non-crystalline Si3N4 with 4.3 surface NH2 and 4.3 surface NH per square nanometer, reaction N-H* + HfCp(NMe2)3 → N-Hf(C5H5)(NMe2)2* + HNMe2 (HfCp(NMe2)3 = (cyclopentadienyl)tris(dimethylamido)hafnium) at a full inhibitor layer of benzotriazole (bound by benzotriazole + NH2* → C6H4N3* + NH3; 3.4 per nm²), in-plane cell area 1.16 nm², pressure of the gas 10 Pa | transition-state theory on ωB97M-V//r2SCAN+rVV10 (remark: not checked against measurements; from a constrained structure, not a true saddle; its edge-sharing tetrahedra may be unusually reactive; one patch of a glass that a learned potential made; the final products' energy is unknown; the slab has a lower form; with estimated vibrations) | log10 of the net turnover frequency in s⁻¹ at 150 °C, neglecting competing reactions: -57.3 | log10 of the net turnover frequency in s⁻¹ at 250 °C, neglecting competing reactions: -47.2 | log10 of the net turnover frequency in s⁻¹ at 350 °C, neglecting competing reactions: -40.3
reaction RhH(PF3)4(g) + 4 O3(g) → Rh(s) + 4 POF3(g) + 1/2 H2(g) + 4 O2(g) | CCSD(T) with measured sublimation enthalpies | ΔHr at 298 K: -16.57 eV
gas-phase dissociative ionization e⁻ + AlEt → Al + C2H5⁺ + 2 e⁻ | PBE0-D3(BJ)//ωB97X-D3(BJ) (remark: not checked against measurements) | thermodynamic energy threshold E_thr at 0 K: 10.80 eV
clean monoclinic HfO2(-111) surface, surface Hf atom (bonded to 6 O; 1.4 Å below the surface's top heavy atom; one of 9 alike) | HSE06 ΔSCF on r2SCAN+rVV10 geometries (remark: its lab check passed, but had no case like this; its calibration, in a metal, may not carry over; less sure for a transition metal in a compound) | Hf 4f7/2 BE (vs. E_vac, one-point calibration to experiment): 21.66 eV
reaction Ru(tmm)(CO)3* + O* → Ru(CO)3* + CH2C(CH2)CH2O* on Ru(10-15), tmm: trimethylenemethane | r2SCAN+rVV10//rev-vdW-DF2 (remark: this method puts whole depositions too far uphill) | reaction energy relative to isolated adsorbed species, without coadsorbate interactions: 0.38 eV
amorphous InGaZnO4 with a low mass density of 5.53 g cm⁻³, Ga atom (neighbours O at 1.83, 1.83, 1.84 and 1.85 Å; nearest metal In at 3.04 Å; 4.77 Å from the defect) at an O vacancy (charge +1; the missing O was bonded to 1 Ga and 2 Zn; nearest metals Ga at 1.6 Å, Zn at 1.9 Å, Ga at 3.0 Å, Zn at 3.2 Å and Ga at 3.7 Å) | HSE06 on r2SCAN geometries (remark: a learned potential made the glass; this form is never the stable one in HSE06) | local s spin magnetization inside the PAW sphere: 0.001 electrons | p-orbital spin population in the atom's PAW sphere: 0.001 electrons | d contribution to the atomic spin moment inside the PAW sphere: 0.001 electrons
BC adsorbed on the Al-terminated θ-CuAl2(001) surface | optB88-vdW//rev-vdW-DF2 (remark: the same calculation in rev-vdW-DF2 missed its lab check) | E_f [BH3(g)/CH4(g)/H2(g) reference]: 0.92 eV
non-crystalline In–Ga–Zn oxide with [In]:[Ga]:[Zn] = 2:1:1, O atom (bonded to 2 In and 2 Zn at 1.86 to 2.22 Å), quenched sample no. 4, free of defects | LAK on r2SCAN geometries (remark: such values missed their lab check; a learned potential made the glass) | ¹⁷O quadrupolar coupling constant C_Q: -1.75 MHz
non-crystalline Ga2O3, Ga atom (neighbours O at 1.86, 1.89, 1.89, 1.94 and 2.03 Å; nearest metal Ga at 2.66 Å; 3.52 Å from the defect) at an O vacancy (charge +1; the missing O was bonded to 2 Ga; nearest metals Ga at 1.7 Å, Ga at 1.9 Å, Ga at 3.0 Å, Ga at 3.5 Å and Ga at 3.6 Å) | r²SCAN (remark: a learned potential made the glass; this form is never the stable one in HSE06) | local s spin magnetization inside the PAW sphere: -0.001 electrons | p-orbital spin population in the atom's PAW sphere: -0.001 electrons | d contribution to the atomic spin moment inside the PAW sphere: 0.000 electrons
gaseous AlBr3(py), name: tribromo(pyridine)aluminium | ωB97M-V//ωB97X-D3(BJ) | contribution of bromine 4p atomic orbitals to the molecular orbital that loses an electron on vertical ionization: 100 % | rms radius of the hole orbital for vertical ionization: 2.5 Å
Ge-substituted anatase TiO2 (3 Ge on Ti sites per 8 formula units), one special quasirandom structure, stress-free, space group P2 | HSE06 on r2SCAN+rVV10 geometries (remark: not checked against measurements) | calculated energy gap: 3.97 eV
aqueous half-reaction [MoOF3(OH)(H2O)]⁻ + e⁻ ⇌ [MoF3(OH)3]²⁻ | ωB97M-V/SMD//B3LYP-D4 with 12 explicit outer waters (remark: the method's mean absolute error on like measurements is 0.19 V; a species may have a lower form) | E°_red (vs. SHE): -0.56 V